GW (G₀W₀@PBE) predicts that wurtzite ZnO in P63mc has a calculated Eg of 2.1 eV. Experimentally, it has a band gap of 3.3 eV (hexagonal).